{"compound": "Y_Zr–V_O complex at the 180° (010) domain wall in orthorhombic Pca2_1 ZrO2", "system": "Pbca-like wall with tetragonal mode reversed and polar layers in registry, q = +1, defect pair at (0, 0, 0) and (-0.25, -0.25, 0.25) in the nonpolar parent cell, 3-fold coordinated O site, one pair per 54 Å² of wall, wall motion with O passing through the cation plane", "method": "PBEsol on r2SCAN+rVV10 geometries", "remark": "not checked against measurements", "domain-wall motion barrier without the defect, for the same wall area [eV]": 0.650}
{"compound": "an O vacancy holding one H in amorphous In2O3", "system": "mean over sites", "method": "HISS + transition-state theory with r2SCAN prefactors", "remark": "a learned potential made the glass; not checked against measurements; in r2SCAN it would probably ionise first at most sites", "common logarithm of the jump frequency in s⁻¹ for the lowest-barrier H migration step among metal cations, charge state +1, at 100 °C": -12.3, "common logarithm of the jump frequency in s⁻¹ for the lowest-barrier H migration step among metal cations, charge state +1, at 250 °C": -5.0, "common logarithm of the jump frequency in s⁻¹ for the lowest-barrier H migration step among metal cations, charge state +1, at 400 °C": -0.9}